At the r²SCAN level, Ru$_{5}$MgSi$_{4}$ (space group P4/mmm, no. 123) shows an interband contribution to ε$_{2}$ at 3 eV of 14 and an interband contribution to ε$_{2}$ at 5 eV of 6.6.